Computed values

| Formula | Symmetry | Case | Functional | Specific surface energy [J m-2] |
|---|---|---|---|---|
| BiBO3 | P21/c | (100) surface | r2SCAN | 0.24 |